Simulation summary

## quartz (silicon dioxide) (P3<sub>2</sub>21, no. 154), point defect Ag<sub>i</sub>, net spin 1 μB at charge 0 and 0 μB at charge -1, in a metastable form at charge 0
HISS results
remark: one charge is never the lowest (negative U); such values missed their lab check
vertical emission energy for radiative electron capture at charge state 0: 2.99 eV
vertical optical ionization energy, electron to the conduction band, initial charge state -1: 5.45 eV
vertical emission energy for radiative hole capture at charge state -1: 3.52 eV
vertical photoionization energy for hole emission from charge state 0: 5.99 eV

## In-Zn-O in the amorphous phase (In:Zn at. ratio 2:1), O atom (bonded to 3 In; 3.85 Å from the defect) at interstitial H (charge -1; as H on metal; nearest metals Zn at 1.7 Å, In at 1.8 Å, Zn at 3.0 Å, In at 3.2 Å and In at 3.3 Å)
LAK on r²SCAN geometries results
remark: such values missed their lab check; a learned potential made the glass; usually not the lowest form at this charge
NQCC C_Q for ¹⁷O: 2.35 MHz

## a 4-atom W cluster on fluorinated α-Al2O3(0001), with 15.3 bridging F per nm², unreacted with the surface
r²SCAN+rVV10 results
remark: this method missed its lab check; the flat form isn't level
energy of the heaped or upright form less the flat-lying form: -0.30 eV

## aqueous reaction H2SO4 + Al(OH)2(OAl(OH)2(H2O))(H2O) → S(O)2(OH)(OAl(OH)2(H2O)) + Al(OH)3(H2O), undissociated molecules at 1 mol/L in pure water, no explicit solvent
LC-ωPBE-D3(BJ)/SMD//B3LYP-D4 results
remark: checked against only a few measurements
change in Gibbs energy on reaction at 25 °C: -19.3 kJ mol⁻¹

## amorphous In-Ga-Zn-O (In:Ga:Zn = 3:1:1), O atom (neighbours In at 2.05 Å (which has 5 O), In at 2.25 Å (5 O), In at 2.27 Å (5 O), In at 2.32 Å (6 O)), defect-free, quenched sample 1, 1 eV broadening, energy scale calibrated to ZnO's measured peak
r²SCAN with a full core hole results
remark: not checked against measurements; a learned potential made the glass
O K-edge XAS peak cross-section (1st of 3 peaks): 1.14 Mb
oxygen K-edge photoabsorption cross section at peak 2 of 3: 0.86 Mb
absolute height of the 3rd of 3 oxygen K-edge absorption peaks: 0.42 Mb

## elementary step SiHOC(CH<sub>3</sub>)(CHC(CH<sub>3</sub>)(O))* → SiOC(CH<sub>3</sub>)(CHC(CH<sub>3</sub>)(O))* + H* over the Ni/Si-terminated NiSi(111) slab
r²SCAN+rVV10//rev-vdW-DF2 results
remark: not checked against measurements; the surface itself rearranges
reaction energy with each species adsorbed separately: -0.47 eV

## T-phase (P42/nmc) Hf<sub>0.5</sub>Zr<sub>0.5</sub>O<sub>2</sub> (110) film with 2 layers of metal ions and vacuum on both sides, indexed on a 3.6 × 3.6 × 5.2 Å cell, Hf and Zr in alternate planes, with 2 H2O taken up on each face per 26 Å² cell
PBEsol on r²SCAN+rVV10 geometries results
remark: not checked against measurements; sensitive to the arrangement of H
absolute vacuum-level difference between the two surfaces: 0.01 eV

## otherwise H-covered Si(111), band of the rock of SiH3 bonded to Si (2 modes per cell) at the reacting site after the step SiH4(g) → SiH3* + H* (at two neighbouring top atoms (bare Si and bare Si)), 1.2 nm² cell
DFT-PBEsol results
remark: the product may have lower forms
mean harmonic wavenumber weighted by IR intensity: 488 cm-1

## two-atom system of uncharged Ne and Cu in free space, lowest electronic state found, head-on collision, by centre-of-mass energy
scalar-relativistic PBE0 results
remark: not checked against measurements
minimum interatomic separation R<sub>min</sub> in a collision at 1 eV: 1.837 angstrom
minimum interatomic separation R<sub>min</sub> in a collision at 3 eV: 1.550 angstrom
minimum interatomic separation R<sub>min</sub> in a collision at 10 eV: 1.290 angstrom
minimum interatomic separation R<sub>min</sub> in a collision at 30 eV: 1.072 angstrom
minimum interatomic separation R<sub>min</sub> in a collision at 100 eV: 0.833 angstrom
minimum interatomic separation R<sub>min</sub> in a collision at 300 eV: 0.609 angstrom

## vanadium disilicide (P6<sub>2</sub>22, no. 180)
DFT-PBEsol results
remark: not checked against measurements
unbound Schottky defect formation energy per f.u.: 6.53 eV
antisite pair formation energy (non-interacting defects): 5.35 eV
vanadium vacancy-interstitial pair formation energy, defects far apart: 7.69 eV
E<sub>FP</sub>(Si) for a non-interacting vacancy and interstitial: 6.86 eV

## the gas-phase dissociation PH2(NHMe)⁺ → PH2 + NHMe⁺ (rearranged)
ωB97M-V//ωB97X-D3(BJ) results
remark: not checked against measurements
D(0 K): 0.82 eV

## model native oxide of Cu: Cu<sub>2</sub>O(100), bridging OH coverage 5.6 per nm², H2O adsorbed on a full inhibitor layer of aniline (bound by aniline + OH* → C6H6N* + H2O; 4.2 per nm²), 1.43 nm² cell
transition-state theory on optB88-vdW//r²SCAN+rVV10 results
remark: r2SCAN+rVV10 missed its lab check on layers' densities and losses
molecular desorption activation energy from the local Arrhenius slope at 250 °C: 0.32 eV
log10(k<sub>des</sub>/s⁻¹) for molecular desorption at 150 °C: 12.0
log10(k<sub>des</sub>/s⁻¹) for molecular desorption at 250 °C: 12.8

## bare TiN(100) slab, MoO2Cl2 adsorbed on a full inhibitor layer of diethyl sulfide (bound by Et2S → C2H5S* + C2H5*; 2.2 per nm²), 1.78 nm² cell
transition-state theory on r²SCAN+rVV10 results
remark: not checked against measurements; with estimated vibrations
molecular desorption activation energy from the local Arrhenius slope at 400 °C: 2.96 eV
log10(ν<sub>des</sub> / s⁻¹) for desorption of the intact molecule at 400 °C: 19.1
log10(k<sub>des</sub>/s⁻¹) for molecular desorption at 250 °C: -9.4
log10(k<sub>des</sub>/s⁻¹) for molecular desorption at 400 °C: -3.0
log10(k<sub>des</sub>/s⁻¹) for molecular desorption at 550 °C: 1.0

## Ir (Fm-3m), A step (close-packed, with a square microfacet) on the (111) surface, unreconstructed, one layer high, from the vicinal (223) surface with terraces 11.0 Å wide, for the Ir atom with 7 neighbours within 3.25 Å
DFT-PBEsol results
displacement u<sub>⊥</sub> from the bulk lattice site (normal to the vicinal plane, positive outwards): -0.14 angstrom
average bond length change relative to bulk: -2.2 %
mean energy of the filled d states (E<sub>F</sub> set to zero): -2.83 eV

## bare W(110), reaction TiCl4 → TiCl3* + Cl* (dissociative adsorption), 1.13 nm² cell
r²SCAN+rVV10 results
remark: this method missed its lab check on barriers; a lower path may exist; no saddle was found
reaction barrier referenced to the starting point of the path: 0.00 eV

## gas-phase reaction InMeCl2 → InCl2 + Me
a collision-limit estimate on r²SCAN-D4//PBE0-D3(BJ) results
remark: not checked against measurements
maximum possible log10 k∞ at 200 °C, k∞ in s⁻¹: -8.0
maximum possible log10 k∞ at 300 °C, k∞ in s⁻¹: -3.5
maximum possible log10 k∞ at 400 °C, k∞ in s⁻¹: -0.2

## aqueous half-reaction [Ru(NO3)(H2O)5]²⁺ + e⁻ ⇌ [Ru(NO3)(H2O)5]⁺, ligand, in any protonation state: nitrate
PBE0-D3(BJ)/SMD//B3LYP-D4 with 12 explicit outer waters results
remark: the method's mean absolute error on like measurements is 0.19 V
standard electrode potential relative to the standard hydrogen electrode (SHE): 0.27 V

## gaseous MoHCl, name: chlorohydridomolybdenum
ωB97X-D3(BJ) results
charge on the Mo atom from Hirshfeld population analysis (HPA): 0.43 e
charge on the H atom from Hirshfeld population analysis (HPA): -0.16 e
charge on the Cl atom from Hirshfeld population analysis (HPA): -0.27 e
net Hirshfeld spin population at the Mo site: 3.85
net Hirshfeld spin population at the H site: 0.01
net Hirshfeld spin population at the Cl site: 0.14

## O in place of one Al atom 2.2 Å below the Al/Ir-terminated IrAl(110) surface, O relaxes off the site
r²SCAN+rVV10 on rescaled rev-vdW-DF2 geometries results
remark: the same calculation in rev-vdW-DF2 missed its lab check on pure metals; metastable, as the impurity lies over 1 eV lower away from the site; reference state: a whole plane shifted sideways, so it may depend on the slab's size
ΔE<sub>seg</sub> (this site minus the equivalent site at 4.4 Å depth): 0.39 eV

## Cu (Fm-3m), solute Mo on the (111) surface, unreconstructed, with the B step (close-packed, with a triangular microfacet), on the vicinal (332) surface with terraces 11.7 Å wide, one Mo per 7.6 Å of step, with Mo attached to the step as an adatom
DFT-PBEsol results
atomic magnetic moment of molybdenum: 2.7 μB

## L21 Pd<sub>2</sub>HfAl, r2SCAN structure
DFT-r2SCAN results
remark: the lattice has imaginary phonons at 295 K in one or more functionals
resistivity–mean free path product, constant-λ approximation: 11.1 ×10⁻¹⁶ Ω m²

## Mo (Im-3m), free-standing 2.9 nm thick (110) film, 13 atomic layers, with 7.1 H atoms/nm² adsorbed in an ordered layer on the top face
RPBE on rescaled r²SCAN geometries results
remark: this method missed its lab check on elements' work functions
(Φ<sub>top</sub> + Φ<sub>bottom</sub>)/2: 4.40 eV

## the first intermediate in the aqueous cleavage of the In-As bond of InCl2(H2O)-AsH2 (a cluster model of InAs) by HBr, 3 further explicit waters, etchant at 1 mol/L, its parts already together, a path on which the metal first binds the new group; at this point: with the bond whole and a new group other than water on the metal
ωB97M-V/SMD//B3LYP-D4 results
Wiberg bond order between the central In and the leaving As: 0.93
partial charge on the central In from IAO population analysis: 0.85 e
IAO atomic charge on the departing As atom: -0.13 e
WBI(In–Br, new bond): 0.72

## amorphous Si3N4 with 4.3 NH2 and 4.3 NH per nm², reaction PhCOOH → C7H5O2* + H* (PhCOOH = benzoic acid), 1.16 nm² cell
r²SCAN+rVV10 results
remark: its edge-sharing tetrahedra may be unusually reactive; one patch of a glass that a learned potential made; the slab has a lower form
interatomic distance across the newly formed O–Si bond in the relaxed product: 1.83 angstrom
interatomic distance across the newly formed H–N bond in the relaxed product: 1.04 angstrom